{"compound": "Co8PtIr", "space_group": "P3m1, #156", "method": "SevenNet-0 (machine-learned potential)", "formation energy [eV per atom]": 0.0}
{"compound": "ScRu2GeSi", "space_group": "I4mm, #107", "method": "RPA@r2SCAN", "remark": "doubtful: it includes the strain energy of another functional's geometry", "formation energy [eV per atom]": -0.6}
{"compound": "C12H4N2O2", "space_group": "P-1, #2", "method": "r2SCAN+D3(BJ)", "formation energy [eV per atom]": 0.1}
{"compound": "VBr3", "space_group": "C2/m", "method": "HSE06+D3(BJ)", "remark": "doubtful: it includes the strain energy of another functional's geometry", "formation energy [eV per atom]": -1.4, "lab value": "VBr3 (R-3): formation enthalpy -446 kJ/mol (298.15 K)"}
{"compound": "Pb8S3Se4Te", "space_group": "P4/mmm, #123", "method": "HSE06", "remark": "doubtful: it includes the strain energy of another functional's geometry", "formation energy [eV per atom]": -0.5}
{"compound": "Sn2Se3Te", "space_group": "P-6m2, #187", "method": "r2SCAN+rVV10", "formation energy [eV per atom]": -0.1}
{"compound": "In4B2N4AsP", "space_group": "Cm, #8", "method": "PET-OMat-S (machine-learned potential)", "formation energy [eV per atom]": -0.1}
{"compound": "CsCdZn3As3", "space_group": "Pmm2, #25", "method": "PET-MAD-S 1.6 (machine-learned potential)", "formation energy [eV per atom]": -0.4}
{"compound": "Pd3InSn2", "space_group": "P-6m2, #187", "method": "PET-OMat-S (machine-learned potential)", "formation energy [eV per atom]": -0.5}
{"compound": "Ti2MnIr2PdSn2", "space_group": "P-4m2", "method": "mBEEF", "remark": "doubtful: it includes the strain energy of another functional's geometry", "formation energy [eV per atom]": -0.5}
{"compound": "Ag2ZnSnS4", "space_group": "Ama2", "method": "PBEsol", "formation energy [eV per atom]": -0.4}
{"compound": "Mn3Fe2Pt", "space_group": "P3m1, #156", "method": "LDA", "remark": "not the ground state; doubtful: it includes the strain energy of another functional's geometry", "formation energy [eV per atom]": 0.6}
{"compound": "Rb2AuCuTe2", "space_group": "C2/m, #12", "method": "PBEsol", "formation energy [eV per atom]": -0.6}
{"compound": "Sn3SSe2Te3", "space_group": "P3m1, #156", "method": "PET-OMat-S (machine-learned potential)", "remark": "doubtful: it includes the strain energy of another functional's geometry", "formation energy [eV per atom]": -0.2}
{"compound": "Bi4Te3S3", "space_group": "Cm, #8", "method": "LDA", "remark": "doubtful: it includes the strain energy of another functional's geometry", "formation energy [eV per atom]": -0.3}
{"compound": "In3Al2N4Sb", "space_group": "R3m, #160", "method": "SevenNet-l3i5 (machine-learned potential)", "formation energy [eV per atom]": -0.1}
{"compound": "Ga3AlPBi3", "space_group": "Pmm2, #25", "method": "MACE-MPA-0 (machine-learned potential)", "formation energy [eV per atom]": 0.0}
{"compound": "Al4NPAs2", "space_group": "P3m1, #156", "method": "PBEsol", "formation energy [eV per atom]": -0.5}
{"compound": "Cd2HgS3", "space_group": "I4/mmm, #139", "method": "r2SCAN-L", "remark": "doubtful: it includes the strain energy of another functional's geometry", "formation energy [eV per atom]": -0.5}
{"compound": "TiGa2", "space_group": "Cmmm, #65", "method": "optB86b-vdW", "remark": "doubtful: it includes the strain energy of another functional's geometry", "formation energy [eV per atom]": -0.5}
{"compound": "tetragonal yttrium orthoniobate", "method": "HSE06", "formation energy [eV per atom]": -3.4}
{"compound": "Mg2GeSn3O6", "space_group": "Cm, #8", "method": "revTPSS", "remark": "doubtful: it includes the strain energy of another functional's geometry", "formation energy [eV per atom]": -1.6}
{"compound": "CoZnAl2", "space_group": "Cmcm, #63", "method": "r2SCAN+rVV10", "formation energy [eV per atom]": -0.2}
{"compound": "Cu2ScAlSe4", "space_group": "Aem2, #39", "method": "PBEsol", "formation energy [eV per atom]": -0.7}